Task: estimate the DFT-PBEsol result for MgCd5Se4Te2 [P3m1, no. 156].
Answer: atomic volume 29.8 Å³/atom

Task: estimate the DFT (r2SCAN) result for In3ScS6 [R-3, no. 148].
Answer: calculated bandgap 1.66 eV

Task: estimate the PET-MAD-S 1.6 (machine-learned potential) result for Hf2Nb2B3 [C2/m] (remark: without LO-TO splitting).
Answer: highest phonon wavenumber at q = 0 (without LO–TO splitting) 606 cm^-1

Task: estimate the SevenNet-l3i5 (machine-learned potential) result for SnCa3F2 [Cmcm, no. 63] (0.5 GPa).
Answer: atomic volume 22.7 Å³/atom